DFT (r2SCAN) run on Ni2Cu in #71 finished: electronic density of states near the Fermi level (within about 0.2 eV) = 1.181 states/eV per atom, Fermi velocity averaged over the Fermi surface = 2.616 10⁵ m/s, near-E_F spin polarization = -73.48 %, maximum spin magnetic moment on a single atom = 0.646 Bohr magnetons
EAM (force field) run on Ni2Pd2Cu in Cmcm finished: mean atomic volume = 13 Å³/atom
SevenNet-0 (machine-learned potential) run on β-Al2TiO5 in #63, +2.4% biaxial strain in the (001) plane finished: total energy per atom referenced to zero strain = 12.59 meV atom⁻¹, mean in-plane stress (negative in compression) = 7.776 GPa
DFT (r2SCAN) run on CuRhF6 in #163 finished: enthalpy of formation = -1.8 eV/atom
r2SCAN+D3(BJ) run on MgPtO3 in #182 finished: enthalpy of formation = -1.4 eV/atom
BEEF-vdW run on Ag2HgSbTe4 in #121 finished: mean atomic volume = 37 Å³/atom
PBEsol+DMFT run on Sc3Fe2Cu in #123 finished: largest long-lived d-shell local moment in the paramagnetic state = 0.420 Bohr magnetons, maximum instantaneous local moment of a d shell = 1.718 Bohr magnetons, mass enhancement m*/m = 1.393
DFT-PBEsol run on Co5PdNi2 in #160, at 15 GPa finished: electronic density of states near the Fermi level (within about 0.2 eV) = 1.136 states/eV per atom, near-E_F spin polarization = -70.52 %, maximum spin magnetic moment on a single atom = 1.722 Bohr magnetons